Simulation summary

HfSnSi2O8 (I-4m2), uniaxial ε_[001] = -1.5%, ε⊥ = 0; DFT-PBEsol; calculated band gap 3.08 eV
AuCuSn2 (P3m1); DFT (LDA); volume 19.9 Å³ per atom